Simulation summary

At the SevenNet-0 (machine-learned potential) level, MnFe5Al6 (space group Cmmm) (remark: without LO-TO splitting) shows a highest zone-center phonon of 319 cm⁻¹. At the GGA-PBEsol level, tetragonal NbV4Mn5 (space group P4/mmm) (remark: without LO-TO splitting) shows a highest zone-center phonon of 382 cm⁻¹. At the GGA-PBEsol level, monoclinic Zr3NbBi (space group C2/m) (remark: without LO-TO splitting) shows a highest zone-center phonon of 207 cm⁻¹. According to GGA-PBEsol, Cr2WMoN4 (space group P-6m2) (remark: without LO-TO splitting) has a highest zone-center phonon of 631 cm⁻¹. According to GGA-PBEsol, hexagonal V2RhC (space group P6_3/mmc) (remark: without LO-TO splitting) has a highest zone-center phonon of 730 cm⁻¹. According to MEAM (force field), Pt3Ni4 (space group R3m) (remark: without LO-TO splitting) has a highest zone-center phonon of 284 cm⁻¹. At the PET-MAD-S 1.6+D3(BJ) (machine-learned potential) level, rhombohedral YInSe3 (space group R3m) (remark: without LO-TO splitting) shows a highest zone-center phonon of 250 cm⁻¹. According to GGA-PBEsol, tetragonal BaSr2Zn (space group P4mm) (remark: without LO-TO splitting) has a highest zone-center phonon of 108 cm⁻¹. At the SevenNet-0 (machine-learned potential) level, orthorhombic W3CrB4 (space group Imm2) (remark: without LO-TO splitting) shows a highest zone-center phonon of 589 cm⁻¹. At the SevenNet-l3i5 (machine-learned potential) level, tetragonal Sr3Ga2O6 (space group I4/mmm) (remark: without LO-TO splitting) shows a highest zone-center phonon of 619 cm⁻¹. At the MACE-MPA-0 (machine-learned potential) level, tetragonal SrVCoP2 (space group I-4m2) (remark: without LO-TO splitting) shows a highest zone-center phonon of 350 cm⁻¹. According to GGA-PBEsol, tetragonal TaAu2Cu (space group P4mm) (remark: without LO-TO splitting) has a highest zone-center phonon of 219 cm⁻¹. According to GGA-PBEsol, triclinic NaIBr3 (space group P-1) (remark: without LO-TO splitting) has a highest zone-center phonon of 209 cm⁻¹. At the PET-OMat-S (machine-learned potential) level, tetragonal YNi2Al2 (space group I4/mmm) (remark: without LO-TO splitting) shows a highest zone-center phonon of 376 cm⁻¹. At the GGA-PBEsol level, orthorhombic MgZnSe2 (space group Pmn2_1) (remark: without LO-TO splitting) shows a highest zone-center phonon of 303 cm⁻¹. At the MACE-MPA-0 (machine-learned potential) level, hexagonal Zr3Co2PdAl3 (space group P-62m) (remark: without LO-TO splitting) shows a highest zone-center phonon of 314 cm⁻¹. At the PET-MAD-S 1.6 (machine-learned potential) level, AuIn8 (space group I4/mmm) (remark: without LO-TO splitting) shows a highest zone-center phonon of 112 cm⁻¹. At the GGA-PBEsol level, trigonal BaLaAu2Sn2 (space group P-3m1) (remark: without LO-TO splitting) shows a highest zone-center phonon of 156 cm⁻¹. According to MACE-MPA-0+D3(BJ) (machine-learned potential), monoclinic RbLiCd3O4 (space group Cm) (remark: without LO-TO splitting) has a highest zone-center phonon of 495 cm⁻¹. According to GGA-PBEsol, rhombohedral Sc4S (space group R-3m) (remark: without LO-TO splitting) has a highest zone-center phonon of 361 cm⁻¹. At the GGA-PBEsol level, rhombohedral HgPbO3 (space group R-3) (remark: without LO-TO splitting) shows a highest zone-center phonon of 500 cm⁻¹. At the MACE-MPA-0 (machine-learned potential) level, rhombohedral AuSn2Bi (space group R3m) (remark: without LO-TO splitting) shows a highest zone-center phonon of 112 cm⁻¹. At the GGA-PBEsol level, Ru2Pt3 (space group R-3m) (remark: without LO-TO splitting) shows a highest zone-center phonon of 270 cm⁻¹. According to MACE-MPA-0 (machine-learned potential), tetragonal InPO4 (space group I-4) (remark: without LO-TO splitting) has a highest zone-center phonon of 970 cm⁻¹.